Computed values

Calculations on Sc4AuIn3 in P4/mmm with PET-MAD-S 1.6 (machine-learned potential) yield a minimum optical phonon frequency ω_min at the Γ point (imaginary modes negative) of 49.90 1/cm.

Calculations on Mn₂ScSi₂ in I4/mmm with MACE-MPA-0 (machine-learned potential) yield an arithmetic mean of the Voigt and Reuss shear moduli of 70.41 GPa, a Hill Young's modulus EH of 175.1 GPa, an elastic stiffness c11 of 162.8 GPa, an elastic stiffness c12 of 86.82 GPa, an elastic stiffness c13 of 71.64 GPa and an elastic stiffness c33 of 248.5 GPa.

Calculations on Al₂B₂GaN₅ in Imm2 with DFT-PBEsol yield a conduction-band effective mass of 0.50 m₀.

With DFT-r2SCAN, we obtain for LaNSSr in R3m a minimum optical phonon frequency ω_min at the Γ point (imaginary modes negative) of 90.23 1/cm, an average lattice thermal conductivity at room temperature of 5.121 W/m·K, a κL perpendicular to c at room temperature of 5.210 W/m·K, a phonon thermal conductivity along the c-axis at room temperature of 4.944 W/m·K and an orientation-averaged phonon thermal conductivity at room temperature for isotopically pure material of 5.136 W/m·K.

With DFT-PBEsol, we obtain for ordered Cd₀.₁₂₅Hg₀.₃₇₅Zn₀.₅S in P3m1 a heat of formation of -0.54 eV atom⁻¹.

Calculations on CGeSi₃Sn₅ in Cm with PET-MAD-S 1.6 (machine-learned potential) yield a bulk modulus B0 of 65 GPa.

With BLYP, we obtain for Au₂CrFePd₈ in Fmmm (remark: not the ground state; doubtful: it includes the strain energy of another functional's geometry) a heat of formation of -0.01 eV atom⁻¹.

Calculations on ordered In₀.₂Ga₀.₈As₀.₄Sb₀.₆ in Imm2 (+1% biaxial strain in the (001) plane) with MACE-MPA-0+D3(BJ) (machine-learned potential) (remark: without LO-TO splitting) yield a highest-frequency Γ mode without LO–TO splitting of 236 1/cm.

Calculations on Y2O2Se in P-3m1 with DFT-r2SCAN yield a lattice constant a of 3.832 angstrom, a c-axis length of 6.804 angstrom, a density ρ of 5.541 g/cm^3 and a mean NN distance of 2.413 angstrom.

Calculations on O₃Sr in Aea2 with DFT (LDA) (remark: doubtful: it relaxed to a cell whose proportions differ from the given one's by over 8%) yield an atomic volume of 13.3 Å^3/atom.

Calculations on AlInZnZr in Pmmm with DFT-HSE06 yield an atomic volume of 18.4 Å^3/atom.

With DFT-HSE06, we obtain for CdSSe₂Zn₂ in Cm (+2% uniaxial strain along [100]) a calculated lowest direct band-gap energy E_dir of 2.042 eV.